Computed values

rock-salt ScSb (Fm-3m), (001) surface, 5.9 Å film by GGA-PBE -> surface energy γ 0.51 J/m^2
AsBrTa, neutral V_Br in a sheet, 36-atom cell, μ_i = μ_i(pure element) by r²SCAN (remark: doubtful: it includes the strain energy of another functional's geometry) -> formation enthalpy 1.74 eV
B2 GdZn, (110) surface, 5.0 Å thick by GGA-PBEsol -> average distance from each atom to its closest neighbor 2.956 Å, separation of the film's two opposite outermost atomic planes 2.772 Å, shortest nearest-neighbor distance 2.956 Å
Ni2Ga3 (P-3m1), (0001) surface, 9.8 Å film by GGA-PBE -> average distance from each atom to its closest neighbor 2.446 Å, separation of the film's two opposite outermost atomic planes 8.333 Å, shortest nearest-neighbor distance 2.427 Å
orthorhombic lithium copper fluoride (LiCu2F5) (Cmcm), (001) surface, 14.6 Å thick by GGA-PBEsol -> average DOS within approximately ±0.2 eV of the Fermi level 0.316 states/eV per atom, spin polarization around the Fermi energy -94.13 %, largest atomic spin magnetic moment 0.730 μ_B
monoclinic indium aluminum gallium arsenide (In9AlGa2As12) (Cm) by GGA-PBE -> average distance from Al to its 4 nearest neighbors 2.554 Å, average distance from Ga to its 4 nearest neighbors 2.569 Å
monoclinic ZrTe2 (zirconium(IV) telluride) (C2/m) by PBE+D3(BJ) -> average DOS within approximately ±0.4 eV of the Fermi level 0.347 states/eV per atom, unscreened plasma energy averaged over polarisation directions 3.093 eV, orientationally averaged ρλ figure of merit 29.38 10⁻¹⁶ Ω m²
cubic intermetallic LiCa2Tl (Fm-3m), Mg_Tl, on 1 of 8 sublattice sites by GGA-PBEsol -> average DOS within approximately ±0.4 eV of the Fermi level 0.599 states/eV per atom
Ta2CuAl (Pmmm) by GGA-PBE -> calculated band gap 0.00 eV
cubic ordered Hf0.25Zr0.75C (Pm-3m), neutral Zr_Hf, 32-atom cell, μ_i = μ_i(pure element) by rSCAN (remark: doubtful: it includes the strain energy of another functional's geometry) -> formation enthalpy 0.19 eV
rhombohedral Ta2C (ditantalum carbide) (R-3m), (10-11) surface, 13.2 Å thick by GGA-PBEsol (remark: doubtful: the cells may differ in a second way, such as a distortion that only some of them made, so their differences needn't come from the stated change) -> average DOS within approximately ±0.2 eV of the Fermi level 0.453 states/eV per atom
CsMnI3 (P63/mmc), K substituting for Cs, 1 in 6 by r²SCAN -> net spin magnetic moment per cell 0.000 μ_B, largest atomic spin magnetic moment 4.459 μ_B
CoNiAl2 (P21), (001) surface, 13.7 Å film by LDA -> average DOS within approximately ±0.2 eV of the Fermi level 0.696 states/eV per atom
rhombohedral ordered Hf0.5Zr0.5N (R-3m), Pb_Zr, on 1 of 7 sublattice sites by GGA-PBEsol -> substitution energy E_sub 6.89 eV
Ir2P (diiridium phosphide), slab cut parallel to the (111) plane, thickness ≈ 10 Å, Co substituted for the outermost Ir by PW91 -> magnetic moment 0.25 μ_B/atom
monoclinic tungsten ruthenium iridium oxide (WRuIr2O8) (P2/m) by rSCAN (remark: doubtful: it includes the strain energy of another functional's geometry) -> energy of mixing ΔE_mix (reference states: WRu3O8 and WIr3O8, both in space group P2/m) -6.633 meV per atom